Calculated properties

crystal; space group; method; permittivity at 633 nm (ε1); permittivity at 633 nm (ε2)
Cu2HgSnTe4; I-42m; r2SCAN+rVV10; 9.1; 8.2